Simulation summary

[r2SCAN] Zr3Zn2In (P4/mmm): absorption of a small sphere in water (400 to 700 nm) = 15 μm²/μm³, absorption of a small sphere in water (700 to 1350 nm) = 5.6 μm²/μm³
[r2SCAN] MgAu4Zn2 (I4/mmm, tetragonal): absorption of a small sphere in water (400 to 700 nm) = 17 μm²/μm³, absorption of a small sphere in water (700 to 1350 nm) = 2.9 μm²/μm³
[r2SCAN] Y2NiAu3Al4 (P-4m2, tetragonal): absorption of a small sphere in water (400 to 700 nm) = 24 μm²/μm³, absorption of a small sphere in water (700 to 1350 nm) = 6.1 μm²/μm³
[r2SCAN] ScCu2Au (I4/mmm): absorption of a small sphere in water (400 to 700 nm) = 17 μm²/μm³, absorption of a small sphere in water (700 to 1350 nm) = 6.5 μm²/μm³
[r2SCAN] Sr3LaMg8 (R3m, rhombohedral): absorption of a small sphere in water (400 to 700 nm) = 32 μm²/μm³, absorption of a small sphere in water (700 to 1350 nm) = 3.9 μm²/μm³
[r2SCAN] Y3ScAl8 (P3m1, trigonal): absorption of a small sphere in water (400 to 700 nm) = 12 μm²/μm³, absorption of a small sphere in water (700 to 1350 nm) = 5.1 μm²/μm³
[r2SCAN] ScCo2Al (Pmma, orthorhombic): absorption of a small sphere in water (400 to 700 nm) = 14 μm²/μm³, absorption of a small sphere in water (700 to 1350 nm) = 4.8 μm²/μm³
[r2SCAN] Sc3Rh4Ge (P4/mmm): absorption of a small sphere in water (400 to 700 nm) = 15 μm²/μm³, absorption of a small sphere in water (700 to 1350 nm) = 5.6 μm²/μm³